Compound; Space group; Functional; Resistivity at 300 K [μΩ cm]; expt.
SrYPt2As2; P63/mmc; PBEsol+SOC; 39.0; -
CaGe; Cmcm; DFT-r2SCAN; 36.0; -
Ni9Ge2S2; I-4m2; DFT-r2SCAN; 56.0; -
CrB-type ThCo; -; PBEsol+SOC; 18.0; -
full-Heusler Co2CrAl; -; DFT-PBEsol; 120.0; resistivity 57 μΩ cm (L2_1, polycrystal, annealed 1100 K)
ZrNiBC; P4/nmm; DFT-r2SCAN; 27.0; -
V3Cu; Cmmm; DFT-r2SCAN; 26.0; -
Nb4NiP; P4/mcc; DFT-r2SCAN; 72.0; -
B11 TiAu; P4/nmm; PBEsol+SOC; 18.0; -
Mn3FeCo4; P4/mmm; DFT-PBEsol; 11.0; -
ZrTi3Sb2P2; P3m1; DFT-r2SCAN; 37.0; -
SrPd2In5; Immm; DFT-r2SCAN; 15.0; -
C15 CaAl2; -; DFT-r2SCAN; 10.0; -
Zr2PdCu3In2; P-4m2; DFT-r2SCAN; 19.0; -
Y4Ag3Al; P4/mmm; DFT-r2SCAN; 42.0; -
HfTa2C3; Immm; DFT-r2SCAN; 18.0; -
TaCo3Ga2; P-3m1; DFT-PBEsol; 58.0; -
Pd2PtAg; Cmmm; PBEsol+SOC; 9.6; -
L10 PtZn; -; PBEsol+SOC; 3.5; -
Zr2NiP; P2_1/m; DFT-r2SCAN; 44.0; -
Zr4Pd2N; Fd-3m; DFT-r2SCAN; 150.0; -
Mg2Zr3Pd3; P6_3/mcm; DFT-r2SCAN; 120.0; -
Nb2CS MAX phase; -; DFT-r2SCAN; 46.0; -
Ni2Ga3; P-3m1; DFT-r2SCAN; 7.0; -
Y2NiZn; P21/m; DFT-r2SCAN; 68.0; -
TiNb5Ir2; P-4m2; DFT-r2SCAN; 23.0; -
HoRuSi; Pnma; DFT-r2SCAN; 71.0; -
VWMo6; P4/mmm; DFT-r2SCAN; 6.6; -
HfRh3Zn2; P-3m1; DFT-r2SCAN; 10.0; -
ScGe; Cmcm; DFT-r2SCAN; 22.0; -
Pt2RhSn; P4/mmm; PBEsol+SOC; 39.0; -
LaNi2Si2; I4/mmm; DFT-r2SCAN; 27.0; -